According to r²SCAN, a Zn atom (bonded to 4 O at 1.93 to 2.14 Å) in InGaZnO4 in a low-density amorphous state at 5.53 g/cm³ (defect-free, quenched sample 5) (remark: such values missed their lab check; a learned potential made the glass) has a ⁶⁷Zn NMR quadrupolar coupling parameter C_Q of 17.2 MHz and a quadrupolar asymmetry parameter η_Q of 0.34.